First-principles data

r2SCAN meta-GGA gives InPdAu<sub>3</sub> in P3m1 a volumetric mass density of 13.64 g/cm3, a mean nearest-neighbour distance of 2.699 Å, an a-axis length of 4.494 Å, a lattice constant c of 5.653 Å and an avg. distance from Pd to its 11 NNs of 2.964 Å.